Task: estimate the PBEsol result for Hg1 Se2 Zn1 in Pna21.
Answer: lowest optical phonon frequency at Γ (imaginary shown as negative) 26.32 1/cm

Task: estimate the OFR2 result for Pt substituting for Au (3-fold site) in Sr3Au4Al2 in C2/m (1 in 12) (remark: doubtful: it includes the strain energy of another functional's geometry).
Answer: substitution energy -0.59 eV